Calculated properties

CsK2Ag2Cl7 (I4/mmm)
functional: r2SCAN+rVV10
nearest neighbours (Ag–Cl): 2.53 Å
nearest neighbours (K–Cl): 3.06 Å
nearest neighbours (Cs–Cl): 3.58 Å

YCoBC (P4/nmm)
functional: DFT-r2SCAN
nearest neighbours (B–C): 1.49 Å
nearest neighbours (Co–B): 2.14 Å
nearest neighbours (Y–C): 2.45 Å

Fe3Ru (Pmmn, no. 59)
functional: DFT-r2SCAN
nearest neighbours (Fe–Fe): 2.42 Å
nearest neighbours (Fe–Ru): 2.51 Å

Mn2RuAs (F-43m, no. 216)
functional: DFT-r2SCAN
nearest neighbours (Mn–As): 2.62 Å
nearest neighbours (Mn–Mn): 2.62 Å
nearest neighbours (Mn–Ru): 2.62 Å

Hf4O (Fdd2, no. 43)
functional: DFT-r2SCAN
nearest neighbours (Hf–O): 2.23 Å

Sr4PtIn (C2/c, no. 15)
functional: DFT-r2SCAN
nearest neighbours (Sr–Pt): 3.05 Å
nearest neighbours (Sr–In): 3.45 Å

FrNa2BS3 (Pmmn, no. 59)
functional: r2SCAN+rVV10
nearest neighbours (B–S): 1.81 Å
nearest neighbours (Na–S): 2.75 Å
nearest neighbours (Fr–S): 3.57 Å

Ba3LaPu2O9 (P3m1)
functional: r2SCAN+U
nearest neighbours (Pu–O): 2.11 Å
nearest neighbours (La–O): 2.31 Å
nearest neighbours (Ba–O): 2.82 Å

Li2NbO2N (C2/c)
functional: DFT-r2SCAN
nearest neighbours (Nb–N): 1.95 Å
nearest neighbours (Nb–O): 1.99 Å
nearest neighbours (Li–O): 2.01 Å

CsK2F3 (P-3m1, no. 164)
functional: DFT-r2SCAN
nearest neighbours (K–F): 2.70 Å
nearest neighbours (Cs–F): 2.94 Å

C2H6TeSBr4 (P-1, no. 2)
functional: r2SCAN+rVV10
nearest neighbours (C–H): 1.09 Å
nearest neighbours (C–S): 1.80 Å
nearest neighbours (Te–Br): 2.56 Å

GdNiBC (P4/nmm, no. 129)
functional: DFT-r2SCAN
nearest neighbours (B–C): 1.49 Å
nearest neighbours (Ni–B): 2.10 Å
nearest neighbours (Gd–C): 2.47 Å

Zr5CoSn3 (P63/mcm, no. 193)
functional: DFT-r2SCAN
nearest neighbours (Zr–Co): 2.63 Å
nearest neighbours (Zr–Zr): 2.92 Å
nearest neighbours (Zr–Sn): 2.98 Å

Cu3Zn(OH)6Cl2 (P-3m1, no. 164)
functional: r2SCAN+U+rVV10
nearest neighbours (O–H): 0.97 Å
nearest neighbours (Cu–O): 1.97 Å
nearest neighbours (Zn–O): 2.11 Å
nearest neighbours (H–Cl): 2.29 Å

ScZrPd14 (P4/mmm, no. 123)
functional: DFT-r2SCAN
nearest neighbours (Pd–Pd): 2.79 Å
nearest neighbours (Sc–Pd): 2.79 Å
nearest neighbours (Zr–Pd): 2.79 Å

C18H48Ge4Si (R3, no. 146)
functional: r2SCAN+rVV10
nearest neighbours (C–H): 1.09 Å
nearest neighbours (Si–C): 1.90 Å
nearest neighbours (Ge–C): 1.96 Å
nearest neighbours (Ge–Si): 2.39 Å

Y2CoIn (P4/mmm)
functional: DFT-r2SCAN
nearest neighbours (Y–Co): 2.98 Å
nearest neighbours (Y–In): 3.26 Å

In5Ga2Sn4 (P2/m, no. 10)
functional: DFT-r2SCAN
nearest neighbours (Ga–Ga): 2.83 Å
nearest neighbours (Ga–Sn): 3.05 Å
nearest neighbours (In–In): 3.16 Å

MgCu3Al9 (C2/m, no. 12)
functional: DFT-r2SCAN
nearest neighbours (Cu–Al): 2.47 Å
nearest neighbours (Cu–Cu): 2.47 Å
nearest neighbours (Mg–Al): 3.14 Å

Ba2BiGeS5 (Cmc21, no. 36)
functional: r2SCAN+rVV10
nearest neighbours (Ge–S): 2.26 Å
nearest neighbours (Bi–S): 2.58 Å
nearest neighbours (Ba–S): 3.17 Å

La2RuSi (Amm2, no. 38)
functional: DFT-r2SCAN
nearest neighbours (Ru–Si): 2.46 Å
nearest neighbours (La–Ru): 3.01 Å
nearest neighbours (La–Si): 3.09 Å

UV2Al20 (Fd-3m, no. 227)
functional: DFT-r2SCAN
nearest neighbours (V–Al): 2.55 Å
nearest neighbours (Al–Al): 2.67 Å
nearest neighbours (U–Al): 3.11 Å

CeIr2Sn2 (P4/nmm, no. 129)
functional: DFT-r2SCAN
nearest neighbours (Ir–Sn): 2.57 Å
nearest neighbours (Ce–Ir): 3.40 Å

Sc2BrCl2 (C2/m, no. 12)
functional: r2SCAN+rVV10
nearest neighbours (Sc–Cl): 2.50 Å
nearest neighbours (Sc–Br): 2.65 Å